Relaxed structures from a DFT study of interstitial O near the interface of amorphous Al2O3 on amorphous SiO2

They can include metastable forms and reference structures, such as a clean host or a free molecule. Learned potentials proposed many of the starting structures, and made any amorphous part.

A periodic cell (Al52O149Si35), relaxed in r2SCAN:
236
Lattice="11 0 0 0 11 0 0 0 24.3453" pbc="T T T"
Al 2.428 2.884 0.006
Al 2.147 8.909 0.002
Al 5.558 1.075 0.116
O 0.906 2.023 0.165
O 3.969 8.991 0.247
Si 7.003 7.417 0.259
O 3.001 6.16 0.389
Si 8.721 5.189 0.451
O 2.157 10.615 0.631
Al 10.454 2.883 0.744
Al 5.753 4.709 0.687
Al 0.452 0.391 0.823
O 4.958 2.836 0.886
O 9.688 1.387 1.233
O 7.485 4.378 1.193
O 5.979 6.541 1.187
Al 9.771 7.775 1.203
O 8.014 8.332 1.224
Al 3.675 10.28 1.544
O 1.806 8.167 1.597
O 5.056 0.34 1.693
O 2.617 3.369 1.702
O 9.44 6.055 1.665
Al 2.368 6.522 1.94
O 10.876 3.582 2.319
O 5.343 4.502 2.434
Al 8.505 1.283 2.529
Al 4.098 3.322 2.635
O 10.469 8.549 2.569
O 0.505 10.93 2.585
O 7.452 10.878 2.716
Al 7.363 9.118 2.82
O 1.218 5.53 2.88
Al 5.432 6.749 2.939
Al 1.191 9.281 2.861
O 7.081 2.344 3.025
Al 10.309 5.188 2.967
O 5.786 8.452 2.987
Al 1.497 3.67 3.067
Al 7.136 4.22 3.076
O 3.013 9.982 3.143
Al 5.896 0.935 3.223
O 3.637 6.594 3.236
O 4.455 2.014 3.743
O 8.788 4.402 3.712
Al 0.259 0.948 3.994
O 9.53 1.41 3.983
O 1.603 2.078 3.978
O 2.994 4.065 4.132
O 6.507 5.765 4.057
O 8.361 8.443 4.091
O 10.175 6.31 4.311
Al 10.163 8.047 4.313
O 0.96 8.584 4.482
Al 3.864 10.288 4.646
O 5.548 10.851 4.641
Al 3.062 5.771 4.737
Al 3.145 2.299 5.013
Al 9.341 2.411 5.435
O 10.833 3.315 5.437
Al 9.135 5.242 5.352
O 0.218 10.934 5.484
O 2.983 0.522 5.605
O 3.551 8.809 5.585
O 4.414 5.697 5.806
Al 6.246 6.001 5.839
Al 7.878 8.281 5.811
Al 1.861 8.326 5.93
O 8.334 3.715 6.076
O 8.069 6.472 6.124
O 1.986 6.572 6.071
O 7.942 10.092 6.12
Al 6.47 0.084 6.203
O 6.107 7.769 6.225
O 9.832 8.423 6.166
Al 9.671 10.448 6.452
Al 1.581 0.148 6.601
O 6.522 1.734 6.568
O 3.455 3.036 6.634
O 10.315 5.496 6.72
O 9.449 1.262 6.759
Al 4.705 8.577 6.885
Al 10.948 3.929 7.046
O 6.094 4.661 7.093
Al 7.086 3.212 7.18
O 5.554 10.063 7.249
Al 4.321 4.58 7.273
O 1.678 9.499 7.331
Al 9.745 6.912 7.589
O 1.255 1.467 7.704
O 1.514 4.249 7.694
Al 1.796 5.964 7.81
O 10.113 10.497 8.192
Al 10.487 1.326 8.345
Al 2.493 2.831 8.252
O 3.499 5.885 8.332
O 10.101 3.121 8.396
O 0.428 6.988 8.438
O 8.736 8.137 8.52
O 3.982 8.765 8.52
O 8.698 5.704 8.773
O 4.232 3.595 8.936
O 7.338 3.302 8.98
Al 2.405 9.387 9.005
Al 5.698 9.635 8.991
Al 8.922 9.727 9.232
O 7.311 10.418 9.308
Al 8.959 4.056 9.374
Al 7.724 7.017 9.426
O 6.204 7.947 9.646
O 5.041 0.141 9.707
Al 5.79 3.656 9.838
O 1.895 2.75 9.935
O 2.405 10.871 9.946
Al 3.669 5.371 10.142
O 10.815 1.043 10.185
O 1.718 5.476 10.186
Al 0.64 6.9 10.22
O 1.863 8.227 10.303
O 5.57 5.3 10.392
Al 6.655 0.662 10.514
Al 1.566 1.255 10.806
O 9.497 9.883 10.848
O 8.278 1.245 10.931
O 9.783 4.163 10.911
O 5.891 2.41 11.108
O 3.976 6.897 11.124
Al 4.009 10.839 11.091
Si 9.634 0.43 11.22
O 7.749 6.745 11.157
Al 5.832 6.982 11.243
O 10.286 7.262 11.183
Al 1.478 3.974 11.279
Si 2.896 8.005 11.624
O 3.299 4.165 11.669
O 3.652 9.348 11.879
O 5.804 10.904 11.933
O 3.087 1.021 12.021
O 0.924 2.376 12.192
O 7.583 3.976 12.232
Si 9.029 7.081 12.162
Si 9.162 4.295 12.406
Si 6.423 2.958 12.601
O 0.893 4.957 12.631
O 10.168 0.636 12.733
O 1.972 7.391 12.777
O 5.99 7.742 12.831
O 9.243 5.758 13.063
O 8.554 8.25 13.169
Si 10.779 2.023 13.327
O 5.297 3.867 13.323
Si 3.693 4.031 13.265
O 9.715 3.203 13.428
Si 6.069 0.233 13.499
O 6.836 1.68 13.509
Si 1.647 5.992 13.577
Si 3.215 1.112 13.66
Si 7.06 8.396 13.841
O 3.091 2.694 13.985
O 3.088 5.325 14.03
O 6.851 10.004 14.148
O 4.618 0.498 14.162
O 2.075 0.186 14.324
O 0.73 6.416 14.812
O 0.185 1.782 14.864
O 7.042 7.717 15.314
Si 1.074 0.613 15.531
O 0.18 10.406 16.081
Si 0.077 6.483 16.267
O 9.869 5.424 16.477
O 10.489 7.966 16.54
O 1.987 1.207 16.705
Si 6.906 7.783 16.922
O 1.22 6.129 17.337
O 5.476 7.144 17.34
Si 10.751 9.382 17.261
O 7.102 9.36 17.395
O 8.201 1.127 17.588
O 7.905 6.711 17.613
O 1.688 3.565 17.732
Si 8.928 5.482 17.802
O 3.161 8.018 17.834
O 8.295 3.967 17.953
Si 1.94 2.021 18.083
O 9.48 9.922 18.078
Si 8.001 10.546 18.117
Si 1.922 5.059 18.302
O 3.501 5.456 18.317
Si 4.244 6.914 18.328
O 0.874 9.223 18.391
Si 8.104 2.471 18.567
O 3.349 1.886 18.872
Si 2.353 8.924 18.884
O 3.167 10.297 19.019
O 0.831 1.295 19.052
O 9.824 5.957 19.077
O 6.613 2.297 19.207
O 7.358 10.786 19.603
O 9.164 2.311 19.815
O 1.191 5.088 19.754
Si 3.491 0.612 19.869
O 4.665 7.19 19.885
Si 6.462 1.017 20.204
O 2.316 8.141 20.305
O 4.966 0.513 20.412
Si 10.753 5.562 20.35
Si 0.867 1.116 20.682
O 2.406 0.769 21.082
O 9.806 4.505 21.133
Si 3.63 7.581 21.087
Si 9.828 2.918 21.178
O 10.85 0.042 21.306
O 0.4 2.532 21.284
O 0.11 6.607 21.498
O 6.865 1.536 21.659
O 4.275 8.797 21.946
O 3.324 6.335 22.041
O 9.962 8.773 22.043
O 9.133 2.342 22.521
Si 10.049 10.3 22.515
Si 0.058 7.734 22.625
O 8.536 10.826 22.699
Si 7.924 1.308 22.834
O 1.524 8.374 22.875
O 2.438 4.138 23.211
Si 4.989 9.26 23.295
O 5.315 10.798 23.334
Si 3.431 5.398 23.355
O 4.982 4.954 23.536
O 6.295 8.331 23.529
O 7.949 6.297 23.885
O 10.76 10.353 23.968
O 10.55 7.325 24.102
O 7.195 1.588 24.239
O 4.108 2.143 24.19
O 9.78 4.195 24.204

A periodic cell (Al52O149Si35), relaxed in r2SCAN:
236
Lattice="11 0 0 0 11 0 0 0 24.3453" pbc="T T T"
Al 5.238 1.135 0.111
Al 2.42 8.357 0.091
Al 2.38 2.987 0.19
O 2.846 6.367 0.211
Si 7.079 7.32 0.252
O 0.978 1.965 0.398
Si 8.891 5.123 0.432
O 4.216 8.736 0.364
Al 6.008 4.5 0.476
O 3.819 2.074 0.628
O 2.381 10.271 0.617
Al 0.896 0.211 0.759
Al 10.452 2.783 0.889
O 6.058 6.395 1.145
O 9.402 1.482 1.201
O 7.68 4.291 1.179
Al 9.817 7.748 1.232
O 8.05 8.241 1.247
O 9.556 6.02 1.644
Al 3.852 10.042 1.616
O 5.147 0.254 1.713
O 1.863 7.956 1.733
O 2.574 3.833 1.797
Al 2.352 6.244 1.956
O 5.417 4.002 2.062
Al 4.06 2.957 2.238
O 10.875 3.544 2.423
O 0.609 10.847 2.502
Al 8.493 1.217 2.613
O 10.49 8.529 2.595
Al 5.413 6.701 2.844
Al 7.37 9.052 2.81
O 7.467 10.799 2.786
O 5.766 8.403 2.896
Al 1.249 9.17 2.871
Al 7.105 4.087 3.005
Al 10.278 5.149 3.024
O 1.143 5.544 3.04
O 7.089 2.243 3.133
O 3.672 6.38 3.176
O 3.069 9.882 3.18
Al 5.902 0.868 3.266
Al 1.452 3.693 3.262
O 4.386 1.984 3.667
O 8.731 4.37 3.72
Al 0.321 0.847 3.925
O 1.647 1.984 3.882
O 6.333 5.573 3.919
O 9.604 1.339 3.984
O 8.35 8.387 4.089
O 10.101 6.284 4.338
Al 10.164 8.008 4.329
O 2.746 4.05 4.46
O 0.953 8.548 4.514
Al 3.844 10.277 4.697
O 5.53 10.818 4.676
Al 3.001 5.748 4.779
Al 3.142 2.324 5.016
Al 9.411 2.382 5.407
O 10.886 3.324 5.4
Al 9.088 5.201 5.364
O 0.24 10.885 5.463
O 2.975 0.525 5.617
O 3.529 8.798 5.627
Al 6.185 5.94 5.744
O 4.377 5.705 5.825
Al 7.854 8.219 5.799
O 7.962 6.394 6.022
Al 1.841 8.322 5.974
O 8.385 3.646 6.092
O 1.967 6.583 6.13
O 6.07 7.735 6.143
O 7.956 10.043 6.114
Al 6.484 0.03 6.222
O 9.817 8.353 6.185
Al 9.678 10.427 6.444
Al 1.577 0.14 6.604
O 6.541 1.67 6.602
O 9.493 1.239 6.737
O 3.522 2.949 6.705
O 10.279 5.487 6.728
Al 4.702 8.518 6.9
Al 10.974 3.938 7.02
O 6.085 4.591 7.013
Al 7.099 3.167 7.158
Al 4.326 4.55 7.271
O 5.577 9.995 7.257
O 1.662 9.503 7.362
Al 9.806 6.923 7.616
O 1.257 1.454 7.709
O 1.543 4.238 7.68
Al 1.834 5.951 7.853
O 10.109 10.484 8.188
Al 10.496 1.317 8.334
Al 2.504 2.806 8.252
O 3.541 5.888 8.337
O 10.129 3.116 8.375
O 0.451 6.975 8.46
O 8.747 8.124 8.523
O 3.979 8.754 8.536
O 8.705 5.7 8.758
O 7.354 3.298 8.961
O 4.244 3.631 8.986
Al 2.408 9.384 9.02
Al 5.694 9.618 8.998
Al 8.919 9.717 9.23
Al 8.978 4.051 9.343
O 7.308 10.404 9.315
Al 7.73 7.002 9.414
O 6.208 7.929 9.628
O 5.042 0.133 9.708
Al 5.826 3.659 9.838
O 1.915 2.733 9.939
O 2.41 10.862 9.967
Al 3.713 5.34 10.127
O 10.82 1.039 10.18
O 1.746 5.459 10.161
Al 0.667 6.883 10.238
O 1.881 8.215 10.314
O 5.616 5.301 10.399
Al 6.657 0.659 10.507
Al 1.568 1.244 10.813
O 9.501 9.876 10.843
O 8.281 1.24 10.922
O 9.783 4.16 10.892
O 5.904 2.414 11.109
O 7.771 6.756 11.148
O 3.994 6.874 11.126
Al 4.015 10.835 11.099
Si 9.637 0.424 11.208
Al 5.85 6.98 11.229
O 10.313 7.262 11.187
Al 1.505 3.964 11.269
Si 2.923 7.99 11.624
O 3.314 4.159 11.679
O 3.68 9.334 11.876
O 5.808 10.918 11.935
O 3.09 1.004 12.046
O 0.934 2.372 12.195
O 7.588 3.989 12.229
Si 9.049 7.083 12.153
Si 9.171 4.297 12.388
Si 6.431 2.97 12.599
O 0.9 4.964 12.6
O 10.171 0.63 12.722
O 1.994 7.388 12.78
O 6.008 7.774 12.797
O 9.256 5.758 13.052
O 8.58 8.256 13.157
Si 10.777 2.017 13.316
O 5.307 3.877 13.332
Si 3.701 4.034 13.274
O 9.723 3.205 13.412
Si 6.09 0.25 13.495
O 6.853 1.697 13.51
Si 1.642 5.99 13.565
Si 3.238 1.115 13.68
Si 7.081 8.421 13.804
O 3.107 2.696 13.999
O 3.073 5.318 14.042
O 6.891 10.025 14.128
O 4.646 0.506 14.177
O 2.114 0.205 14.388
O 0.69 6.414 14.777
O 0.163 1.762 14.857
O 7.034 7.731 15.269
Si 1.086 0.645 15.561
O 0.263 10.406 16.139
Si 0.014 6.537 16.216
O 10.383 8.013 16.444
O 9.827 5.458 16.464
O 1.93 1.317 16.742
Si 6.872 7.849 16.864
Si 10.709 9.372 17.249
O 1.172 6.287 17.305
O 5.42 7.268 17.28
O 7.08 9.434 17.305
O 8.148 1.208 17.575
O 1.724 3.734 17.643
O 7.834 6.765 17.582
Si 8.874 5.555 17.779
O 3.18 8.246 17.894
O 8.225 4.046 17.971
O 9.449 9.999 18.018
Si 7.969 10.606 18.05
Si 1.926 2.204 18.068
Si 1.883 5.217 18.26
O 3.448 5.644 18.309
Si 4.226 7.08 18.317
O 0.733 9.056 18.443
Si 8.046 2.539 18.57
O 3.346 2.02 18.831
O 9.784 6.099 19.017
Si 2.237 9 18.956
O 0.799 1.631 19.113
O 2.77 10.496 19.119
O 6.573 2.32 19.249
O 7.32 10.789 19.54
O 1.125 5.184 19.701
O 9.121 2.405 19.805
Si 3.384 0.769 19.863
O 4.702 7.291 19.868
Si 6.379 0.971 20.142
O 4.88 0.442 20.251
Si 10.701 5.712 20.298
O 2.339 8.19 20.356
Si 0.842 1.375 20.729
O 2.405 1.124 21.127
O 9.704 4.683 21.058
Si 3.659 7.584 21.088
O 10.903 0.179 21.249
Si 9.691 3.106 21.164
O 0.229 2.681 21.443
O 0.079 6.735 21.455
O 6.707 1.333 21.663
O 3.343 6.255 21.937
O 4.323 8.705 22.05
O 10.049 8.931 22.041
O 8.782 2.663 22.426
Si 10.164 10.454 22.505
Si 0.089 7.831 22.627
Si 7.867 1.395 22.734
O 8.657 0.022 22.75
O 1.585 8.338 22.945
O 2.423 4.112 23.264
Si 3.387 5.397 23.306
Si 5.088 9.187 23.365
O 5.218 10.769 23.406
O 6.455 8.318 23.517
O 4.898 4.932 23.595
O 6.07 2.72 23.903
O 8.02 6.184 23.869
O 10.889 10.53 23.918
O 10.508 7.394 24.067
O 7.111 1.657 24.243
O 9.992 4.139 24.225

A periodic cell (Al52O149Si35), relaxed in r2SCAN:
236
Lattice="11 0 0 0 11 0 0 0 24.3453" pbc="T T T"
Al 5.364 0.951 0.129
Al 2.529 2.867 0.144
Al 2.337 8.453 0.051
O 2.697 6.337 0.154
Si 7.168 7.378 0.257
O 1.066 1.936 0.367
Si 8.968 5.138 0.423
O 4.161 8.646 0.368
O 4.087 2.116 0.517
Al 6.117 4.713 0.515
O 2.383 10.287 0.608
Al 0.867 0.205 0.762
Al 10.544 2.796 0.847
O 9.495 1.5 1.183
O 7.756 4.312 1.176
O 6.154 6.465 1.181
Al 9.878 7.758 1.244
O 8.122 8.293 1.247
Al 3.844 9.97 1.625
O 5.147 0.148 1.742
O 2.663 3.701 1.749
O 9.616 6.029 1.654
O 1.855 8.004 1.71
Al 2.364 6.32 1.937
O 5.485 4.074 2.02
Al 4.202 2.943 2.171
O 10.945 3.535 2.4
O 0.625 10.856 2.512
Al 8.524 1.241 2.557
O 10.517 8.537 2.622
Al 7.416 9.069 2.822
O 7.51 10.812 2.777
Al 5.46 6.723 2.878
O 5.808 8.422 2.913
Al 1.258 9.19 2.902
Al 7.165 4.088 2.992
Al 10.34 5.128 3.02
O 1.214 5.525 2.991
O 7.107 2.248 3.097
O 3.704 6.408 3.142
Al 1.547 3.667 3.189
O 3.07 9.852 3.195
Al 5.942 0.84 3.253
O 4.44 1.981 3.624
O 8.785 4.363 3.71
Al 0.329 0.873 3.925
O 1.676 1.983 3.89
O 6.375 5.572 3.923
O 9.609 1.35 3.965
O 8.379 8.367 4.093
O 10.174 6.261 4.341
Al 10.194 7.988 4.346
O 2.8 4.049 4.42
O 0.98 8.538 4.531
Al 3.873 10.262 4.698
O 5.558 10.808 4.674
Al 3.03 5.744 4.757
Al 3.18 2.323 4.987
Al 9.413 2.37 5.405
O 10.887 3.306 5.412
Al 9.134 5.182 5.36
O 0.255 10.89 5.454
O 3.007 0.52 5.605
O 3.562 8.782 5.63
Al 6.222 5.928 5.75
O 4.405 5.706 5.806
Al 7.884 8.207 5.805
O 8.002 6.38 6.012
Al 1.875 8.309 5.984
O 8.381 3.639 6.073
O 1.992 6.567 6.121
O 7.977 10.033 6.109
Al 6.505 0.02 6.224
O 6.104 7.718 6.16
O 9.838 8.34 6.189
Al 9.698 10.422 6.441
Al 1.602 0.141 6.588
O 6.551 1.661 6.6
O 9.499 1.228 6.736
O 3.538 2.95 6.684
O 10.301 5.468 6.74
Al 4.729 8.502 6.908
Al 10.994 3.917 7.026
O 6.099 4.589 7.017
Al 7.108 3.159 7.154
Al 4.337 4.549 7.258
O 5.597 9.984 7.258
O 1.686 9.505 7.355
Al 9.815 6.908 7.618
O 1.274 1.448 7.702
O 1.563 4.226 7.68
Al 1.844 5.94 7.849
Al 2.529 2.797 8.248
O 10.123 10.474 8.186
Al 10.512 1.306 8.332
O 3.555 5.884 8.327
O 10.137 3.103 8.376
O 0.465 6.972 8.454
O 8.753 8.118 8.517
O 3.991 8.75 8.537
O 8.709 5.694 8.754
O 7.36 3.29 8.957
O 4.252 3.62 8.973
Al 2.421 9.383 9.02
Al 5.703 9.616 9.002
Al 8.928 9.711 9.227
Al 8.983 4.043 9.337
O 7.318 10.402 9.318
Al 7.735 6.997 9.411
O 6.215 7.926 9.628
O 5.048 0.127 9.714
Al 5.831 3.654 9.832
O 1.928 2.725 9.935
O 2.421 10.859 9.97
Al 3.72 5.34 10.124
O 1.756 5.456 10.15
O 10.829 1.032 10.177
Al 0.676 6.881 10.234
O 1.89 8.211 10.314
O 5.619 5.297 10.391
Al 6.663 0.656 10.512
Al 1.575 1.24 10.815
O 9.509 9.871 10.84
O 8.288 1.235 10.928
O 9.781 4.159 10.886
O 5.906 2.413 11.107
O 7.776 6.752 11.145
O 3.999 6.868 11.13
Al 4.02 10.832 11.109
Si 9.645 0.418 11.207
Al 5.856 6.976 11.231
O 10.317 7.257 11.18
Al 1.511 3.961 11.262
Si 2.927 7.985 11.629
O 3.316 4.157 11.678
O 3.687 9.326 11.88
O 5.809 10.921 11.94
O 3.081 0.987 12.064
Si 9.054 7.082 12.149
O 0.936 2.376 12.187
O 7.584 3.993 12.224
Si 9.167 4.296 12.38
Si 6.428 2.973 12.599
O 0.896 4.968 12.584
O 10.185 0.626 12.718
O 1.992 7.386 12.784
O 6.016 7.772 12.798
O 9.258 5.756 13.047
O 8.586 8.254 13.155
Si 10.78 2.02 13.308
O 5.304 3.882 13.33
Si 3.697 4.033 13.276
O 9.716 3.2 13.4
Si 6.092 0.252 13.5
O 6.85 1.702 13.511
Si 1.628 5.987 13.565
Si 3.236 1.109 13.698
Si 7.088 8.42 13.806
O 3.11 2.694 14.002
O 3.058 5.312 14.043
O 6.899 10.027 14.125
O 4.649 0.501 14.185
O 2.12 0.212 14.433
O 0.167 1.78 14.848
O 0.661 6.4 14.771
O 7.04 7.736 15.273
Si 1.054 0.65 15.575
O 0.197 10.409 16.102
Si 10.957 6.537 16.2
O 10.323 8.015 16.412
O 9.772 5.457 16.458
O 1.843 1.302 16.801
Si 6.847 7.851 16.867
O 5.383 7.271 17.248
Si 10.656 9.374 17.219
O 1.103 6.305 17.305
O 7.042 9.431 17.323
O 8.121 1.207 17.612
O 1.658 3.744 17.635
O 7.79 6.756 17.598
Si 8.828 5.54 17.783
O 3.168 8.293 17.882
O 8.184 4.033 17.985
O 9.41 9.992 18.017
Si 1.854 2.224 18.105
Si 7.93 10.604 18.078
Si 1.827 5.229 18.242
O 3.39 5.661 18.247
Si 4.181 7.087 18.275
O 0.703 9.055 18.39
Si 7.997 2.534 18.611
O 3.284 2.049 18.852
Si 2.197 9.032 18.931
O 9.74 6.07 19.023
O 2.682 10.536 19.142
O 0.732 1.699 19.177
O 6.517 2.308 19.266
O 7.277 10.781 19.564
O 1.1 5.198 19.702
O 4.643 7.243 19.839
Si 3.333 0.799 19.885
O 9.048 2.417 19.867
O 4.827 0.429 20.237
Si 6.334 0.965 20.178
Si 10.668 5.708 20.301
O 2.295 8.203 20.321
Si 0.786 1.369 20.781
Si 3.582 7.532 21.035
O 9.718 4.677 21.099
O 2.367 1.172 21.156
Si 9.586 3.103 21.249
O 10.941 0.086 21.252
O 0.029 6.78 21.425
O 0.095 2.591 21.573
O 6.633 1.326 21.695
O 3.159 6.184 21.831
O 4.297 8.533 22.076
O 9.929 8.936 22.108
O 8.61 2.77 22.489
Si 10.111 10.478 22.52
Si 0.036 7.862 22.609
O 8.668 0.155 22.725
Si 7.734 1.458 22.853
O 1.541 8.389 22.888
O 2.518 3.991 23.208
O 5.7 4.12 23.245
Si 3.199 5.418 23.234
Si 5.043 9.085 23.366
O 5.102 10.66 23.378
O 6.467 8.323 23.535
O 4.821 5.297 23.668
O 8.076 6.216 23.887
O 10.863 10.499 23.935
O 10.554 7.383 24.077
O 6.927 1.621 24.237
O 10.081 4.171 24.21

A periodic cell (Al52O149Si35), relaxed in r2SCAN:
236
Lattice="11 0 0 0 11 0 0 0 24.3453" pbc="T T T"
Al 2.401 8.178 0.133
Al 5.762 0.823 0.17
O 2.861 6.317 0.153
O 5.212 2.535 0.263
Al 2.455 3.129 0.261
Si 7.072 7.235 0.264
O 4.182 8.646 0.392
Si 8.833 5.006 0.457
O 1.165 1.989 0.556
Al 5.832 4.465 0.629
O 2.279 10.128 0.685
Al 0.854 0.202 0.763
O 3.924 2.322 0.943
Al 10.604 2.772 0.999
O 7.577 4.196 1.179
O 6.063 6.355 1.204
Al 9.791 7.674 1.219
O 9.684 1.389 1.33
O 8.033 8.178 1.256
Al 3.813 10 1.571
O 5.136 0.163 1.72
O 2.583 4.17 1.719
O 9.534 5.931 1.656
O 1.804 7.729 1.765
Al 2.378 6.01 1.972
O 5.362 4.163 2.312
O 10.965 3.609 2.518
O 0.628 10.764 2.522
Al 8.521 1.177 2.562
O 10.468 8.484 2.568
Al 3.892 3.333 2.7
O 7.473 10.781 2.732
Al 7.36 9.033 2.804
Al 1.271 9.064 2.818
Al 5.435 6.661 2.892
O 5.778 8.363 2.96
O 7.105 2.216 3.098
Al 7.098 4.065 3.058
Al 10.256 5.155 3.078
Al 5.876 0.863 3.24
O 3.702 6.333 3.176
O 3.083 9.775 3.161
O 1.262 5.497 3.481
O 4.412 1.937 3.71
Al 1.183 3.621 3.832
O 8.755 4.263 3.787
Al 0.302 0.713 3.936
O 9.62 1.325 3.982
O 6.444 5.616 3.999
O 1.604 1.888 4.074
O 8.342 8.456 4.123
O 2.952 3.885 4.301
O 9.963 6.332 4.304
Al 10.14 8.051 4.325
O 0.94 8.51 4.498
Al 2.892 5.723 4.705
Al 3.877 10.157 4.665
O 5.542 10.783 4.657
Al 3.226 2.144 5.074
Al 9.42 2.47 5.306
O 10.968 3.461 5.299
Al 9.017 5.279 5.393
O 0.236 10.809 5.484
O 3.025 0.398 5.647
O 3.506 8.73 5.643
O 4.313 5.637 5.764
Al 6.135 5.971 5.771
Al 7.833 8.259 5.826
Al 1.806 8.278 5.975
O 7.932 6.449 6.113
Al 6.458 0.048 6.21
O 8.465 3.693 6.161
O 1.939 6.548 6.162
O 6.027 7.753 6.169
O 9.807 8.372 6.195
O 7.944 10.082 6.154
Al 9.663 10.484 6.433
O 6.567 1.703 6.542
Al 1.585 0.087 6.609
O 9.581 1.331 6.656
O 3.509 2.906 6.694
O 10.275 5.537 6.694
Al 4.669 8.533 6.934
Al 10.953 3.995 7.008
O 6.071 4.591 6.992
Al 7.115 3.187 7.149
Al 4.305 4.538 7.237
O 5.545 10.024 7.256
O 1.645 9.463 7.381
O 1.55 4.232 7.635
Al 9.798 6.966 7.607
O 1.272 1.441 7.68
Al 1.838 5.947 7.896
Al 2.499 2.793 8.242
O 10.06 10.558 8.173
Al 10.512 1.358 8.31
O 3.564 5.893 8.321
O 10.149 3.157 8.366
O 0.435 6.979 8.465
O 8.745 8.157 8.531
O 3.972 8.777 8.571
O 8.708 5.724 8.755
O 7.356 3.314 8.947
O 4.242 3.624 8.957
Al 2.391 9.385 9.037
Al 5.68 9.646 9.003
Al 8.901 9.755 9.222
Al 8.976 4.077 9.338
O 7.29 10.433 9.312
Al 7.728 7.026 9.409
O 6.205 7.953 9.629
O 5.029 0.169 9.703
Al 5.82 3.671 9.819
O 1.906 2.743 9.921
O 2.392 10.873 9.966
Al 3.725 5.357 10.115
O 1.749 5.468 10.097
O 10.819 1.075 10.161
Al 0.655 6.889 10.239
O 1.872 8.215 10.326
O 5.613 5.313 10.381
Al 6.647 0.687 10.506
Al 1.561 1.261 10.812
O 9.504 9.91 10.825
O 8.277 1.269 10.905
O 9.781 4.181 10.884
O 5.9 2.436 11.097
O 7.764 6.766 11.141
O 3.991 6.882 11.129
Al 4.009 10.857 11.094
Si 9.635 0.458 11.189
Al 1.502 3.982 11.243
Al 5.85 6.997 11.231
O 10.302 7.285 11.179
Si 2.925 8.004 11.63
O 3.306 4.178 11.657
O 3.688 9.347 11.859
O 5.804 10.938 11.929
O 3.081 1.023 12.037
Si 9.041 7.106 12.145
O 0.933 2.405 12.184
O 7.587 4.006 12.219
Si 9.167 4.321 12.381
O 0.896 5.025 12.536
Si 6.426 2.991 12.59
O 10.172 0.662 12.7
O 2.001 7.425 12.801
O 6.01 7.782 12.804
O 9.246 5.782 13.045
O 8.579 8.293 13.13
Si 10.777 2.043 13.308
O 5.299 3.904 13.31
Si 3.692 4.052 13.256
O 9.729 3.237 13.406
Si 6.084 0.268 13.491
O 6.845 1.717 13.499
Si 1.628 6.014 13.552
Si 3.231 1.133 13.673
Si 7.089 8.438 13.805
O 3.104 2.716 13.983
O 3.053 5.329 14.021
O 6.881 10.041 14.124
O 4.639 0.525 14.167
O 2.105 0.226 14.373
O 0.156 1.778 14.845
O 0.656 6.402 14.756
O 7.096 7.744 15.264
Si 1.074 0.656 15.552
O 0.258 10.399 16.096
Si 0.004 6.542 16.209
O 10.362 8.015 16.423
O 9.839 5.446 16.486
O 1.902 1.323 16.738
Si 6.921 7.861 16.862
O 5.45 7.309 17.237
Si 10.721 9.372 17.224
O 1.19 6.325 17.273
O 7.129 9.439 17.307
O 1.851 3.784 17.548
O 8.148 1.213 17.584
O 7.855 6.758 17.595
Si 8.888 5.54 17.806
O 3.248 8.356 17.894
Si 2.002 2.264 18.027
O 8.237 4.036 18.004
O 9.49 10.023 18.016
Si 8.004 10.613 18.067
Si 1.934 5.255 18.206
O 3.481 5.725 18.257
Si 4.264 7.153 18.285
O 0.766 9.034 18.387
Si 8.066 2.525 18.606
O 3.449 2.007 18.716
O 9.803 6.072 19.044
Si 2.248 9.04 18.959
O 0.882 1.83 19.134
O 2.693 10.555 19.189
O 6.614 2.307 19.323
O 1.18 5.169 19.646
O 7.381 10.776 19.563
Si 3.455 0.817 19.821
O 9.164 2.359 19.81
O 4.745 7.32 19.837
O 4.929 0.374 20.163
Si 6.423 0.935 20.19
Si 10.763 5.663 20.289
O 2.35 8.161 20.32
Si 0.966 1.386 20.708
Si 3.671 7.548 21.042
O 0.293 10.965 21.038
O 2.554 1.322 21.086
O 9.84 4.592 21.056
Si 9.674 3.027 21.208
O 0.125 6.676 21.461
O 0.14 2.448 21.596
O 6.663 1.248 21.739
O 3.375 6.19 21.851
O 10.134 8.91 22.009
O 4.306 8.63 22.052
O 8.924 0.165 22.217
Si 10.369 10.468 22.288
O 8.634 2.751 22.414
Si 0.117 7.786 22.621
Si 7.942 1.316 22.716
O 1.609 8.271 22.964
O 2.563 4.046 23.194
Si 3.461 5.384 23.245
Si 5.053 9.063 23.381
O 5.182 10.636 23.439
O 6.428 8.207 23.524
O 4.991 5.009 23.587
O 10.968 10.701 23.746
O 8.034 6.111 23.9
O 10.496 7.369 24.058
O 7.409 1.183 24.222
O 9.98 4.034 24.319
